Simulation summary

compound, symmetry, functional, average volume per atom [Å³ per atom]
Pd5Sn, R32, optB88-vdW, 16.0